First-principles data

Calculations on an As atom occupying a S lattice site in lithium silver aluminum sulfide (LiAgAl2S4) (space group No. 82) (1 in every 16 substituted) with HSE06 yield an energy of substitution of 2.69 eV. With HISS+SOC, we obtain for the (100) In4GaP4As surface (space group No. 119) (film 4.1 angstroms in thickness) a calculated smallest valence-to-conduction band gap at the same k-point of 2.255 eV. Calculations on Ni3Pb (space group Pm-3m) with r2SCAN yield a lattice parameter a of 3.764 Å, a density ρ of 11.94 g/cm³, a mean nearest-neighbour (NN) spacing of 2.661 Å and a mean bond length at the Pb site for 12-fold coordination of 2.661 Å. Calculations on cesium potassium sulfide (CsKS) (space group No. 62) with HSE06 yield a calculated VBM–CBM gap of 3.46 eV. With r2SCAN, we obtain for a P atom occupying a Se lattice site in Ba4SeTe3 (space group No. 65) (1 in every 4 substituted) a net spin magnetization integrated over the cell of 1 μB. Calculations on the (100) In2Ga2S5Se surface (space group No. 5) (film 13.9 angstroms in thickness) with HSE06 (remark: doubtful: the cells may differ in a second way, such as a distortion that only some of them made, so their differences needn't come from the stated change) yield a valence band maximum below the vacuum level of 6.81 eV. With PBEsol, we obtain for Gd2Nb2PO7 (space group No. 1) (widely separated impurity pair) a net spin magnetization integrated over the cell of 28 μB, a largest local spin magnetic moment μ_spin of 6.870 μB and a pairwise interaction energy ΔE_int (positive = repulsive) of -1.900 eV. With PBEsol, we obtain for a (0001) slab of Co-Pt-Ni compound Co2PtNi3 (space group No. 166) (film 6.2 angstroms in thickness) a vacuum work function of 5.11 eV. Calculations on a Pb atom occupying a Sn lattice site (6-fold site) in Sr-Ru-Sn compound SrRuSn3 (space group No. 107) (1 in every 15 substituted) with PET-MAD-S 1.6 (machine-learned potential) yield an energy of substitution of 0.39 eV. Calculations on a neutral Ge vacancy (next to 4 Ge, 1 Nb, 1 Si and 4 W) in NbWGe2Si2 (space group No. 99) (24-atom cell, chemical potentials of the pure elements) with MS-B86bl (remark: doubtful: it includes the strain energy of another functional's geometry) yield a formation energy of 2.62 eV. With LDA+U, we obtain for a vanadium atom occupying an Os lattice site in Rb2OsF2Br4 (space group No. 12) (1 in every 4 substituted) a net spin magnetization integrated over the cell of 7 μB and a largest local spin magnetic moment μ_spin of 1.405 μB. With PBEsol, we obtain for niobium diphosphide (NbP2) (space group No. 12) a volume per atom of 15.6 A^3/atom. With HSE06, we obtain for a neutral C vacancy (next to 6 Hf) in titanium hafnium niobium carbide (TiHf2NbC4) (space group No. 160) (cell size N_atoms = 32) a DOS near E_F (about ±0.4 eV) of 0.188 states/eV per atom. Calculations on neutral Mn on the Ge site (10-fold site) in manganese germanide (Mn12Ge5) (space group No. 155) (supercell of 34 atoms, under manganese-rich conditions) with r2SCAN+rVV10 (remark: doubtful: it includes the strain energy of another functional's geometry) yield a formation energy of 1.30 eV. Calculations on potassium vanadium bromide (K2VBr6) (space group No. 12) with PBEsol+DMFT yield a maximum dynamically screened moment of a d shell in the paramagnetic state of 1.118 μB and a largest instantaneous d-shell magnetic moment of 1.742 μB. With PET-OMAD-S (machine-learned potential), we obtain for the (11-20) Cd3STe2 surface (space group No. 156) (film 8.9 angstroms in thickness) a surface energy per unit area of 0.22 J m-2. With HSE06, we obtain for Ga substituting for Co in CoPdGe4 (space group R-3m) (1 in 4) a DOS near E_F (about ±0.4 eV) of 0.294 states/eV per atom. Calculations on Ta2MoCrN4 (space group P-6m2) with r2SCAN+rVV10 yield a DOS near E_F (about ±0.2 eV) of 0.428 states/eV per atom. With r2SCAN+rVV10, we obtain for a Zn atom occupying a Cu lattice site in Rh-Cu compound Rh2Cu (space group No. 164) (1 in every 9 substituted) an energy of substitution of -0.78 eV. Calculations on Mo2Al2B7C (space group No. 42) (widely separated impurity pair) with r2SCAN+SOC (remark: doubtful: it includes the strain energy of another functional's geometry) yield a pairwise interaction energy ΔE_int (positive = repulsive) of -0.135 eV. With MACE-MPA-0 (machine-learned potential), we obtain for a neutral O vacancy (site 3 of 4) in BaThP2O8 (space group No. 15) (48-atom cell, chemical potentials of the pure elements) a formation energy of 4.92 eV. Calculations on a (11-20) slab of indium aluminum nitride (In2AlN3) (space group No. 164) (film 9.4 angstroms in thickness) with HSE06 yield a calculated smallest valence-to-conduction band gap at the same k-point of 0.226 eV. With HSE06, we obtain for Ge2Si (space group No. 25) a calculated largest gap near E_F of 0.857 eV and a calculated occupied-unoccupied gap of 0.857 eV. With r2SCAN+rVV10, we obtain for neutral Cr on the Ti site in Ti-Cr-Co compound TiCrCo2 (space group No. 123) (32-atom cell, chemical potentials of the pure elements) (remark: doubtful: it includes the strain energy of another functional's geometry) a formation energy of 1.80 eV. Calculations on the Ba-Sr-Pd compound BaSr3Pd (space group No. 221) with HISS yield a DOS near E_F (about ±0.4 eV) of 0.724 states/eV per atom. Calculations on Rh2P2SeS (space group No. 4) with BEEF-vdW (remark: doubtful) yield a hole conductivity effective mass (directional harmonic mean) of 0.423 m_0. With r2SCAN, we obtain for neutral Mg on the Al site in Mg-Zn-Al compound Mg6ZnAl (space group No. 12) (32-atom cell, chemical potentials of the pure elements) a formation energy of 0.07 eV. With LDA, we obtain for an Ag atom occupying a Sc lattice site in wolframite-type scandium tantalate (25% Ag doping) a calculated largest gap near E_F of 2.689 eV and a calculated occupied-unoccupied gap of 0.000 eV. With PET-OMat-S (machine-learned potential), we obtain for V6TeSe (space group No. 200) an enthalpy of formation of -0.16 eV/atom. With PBEsol, we obtain for the (101) surface of Fe2PtPdNi2 (space group P4/mmm) (7.7 Å film) a surface energy per unit area of 2.31 J m-2. With HISS, we obtain for Co2Ni2InSnSb2 (space group Pmm2) a S-wave velocity of the polycrystalline material of 2.521 km/s and a Θ_D (elastic) of 330.4 K. With r2SCAN, we obtain for a (100) slab of sodium calcium bismuth hydride (NaCa3Bi2H) (space group No. 71) (film 11.5 angstroms in thickness) a distance between the top and bottom atomic planes of the slab of 10.94 Å and a min. internuclear distance of 2.253 Å.